First-principles data

1. Ti3TaAl8 (Cm), neutral Al vacancy (site 1 of 5), 24-atom cell: DFT (PBEsol) D(E) averaged from about 0.4 eV below to about 0.4 eV above EF 0.519 states/eV per atom
2. TiVO4 (Pmn21): DFT (PBE) D(E) averaged from about 0.4 eV below to about 0.4 eV above EF 0.340 states/eV per atom, spin polarization near the Fermi level 93.02 %, maximum spin magnetic moment on a single atom 0.788 μB
3. Sr₂AuC (Cmcm), (001) surface plane, 12.5 Å film: DFT (PBEsol) calculated band-gap energy 0.00 eV
4. Mo2GeSi3 (Amm2), In substituting for Si (next to 3 Ge, 5 Mo and 2 Si), 8.33% In: DFT (PBEsol) a-axis length 4.581 angstrom, lattice constant b 4.583 angstrom, cell parameter along the c axis 8.030 angstrom, ⟨d⟩ from the doped site to its 10 NNs 2.722 angstrom, change in cell volume per atom 2.733 %
5. Ba2Sr2MoRuO8 (Amm2): DFT-LDA cell volume per atom 14.0 Å³/atom
6. TaWS4 (P-6m2), La substituting for Ta, 1 in 4: DFT (PBE) D(E) averaged from about 0.4 eV below to about 0.4 eV above EF 0.289 states/eV per atom
7. brizziite (sodium antimonate), (11-20) surface plane, 10.7 Å film: DFT (r2SCAN) surface energy per unit area 1.24 J m-2
8. Ga₂AlP₂As (P3m1), tin substituting for phosphorus (Sn_P) (next to 1 Al and 3 Ga), 25% Sn: DFT (PBEsol) (remark: doubtful) total magnetic moment per cell 0.307 μB, maximum spin magnetic moment on a single atom 0.074 μB
9. V₂CSi (R-3m), (11-20) surface plane, 8.6 Å film: DFT (r2SCAN) vacuum work function 4.13 eV
10. ZrSiC₂ (P6₃mc), (10-10) surface plane, 11.4 Å film: DFT-LDA CBM depth below vacuum 3.28 eV
11. ordered GeTe₀.₇₅Se₀.₂₅ (R3m): DFT-LDA bulk modulus B0 46 GPa
12. gallium selenide (GaSe) (P6₃/mmc): DFT (PBE) D(E) averaged from about 0.2 eV below to about 0.2 eV above EF 0.301 states/eV per atom, avg. Fermi velocity vF 7.975 10⁵ m/s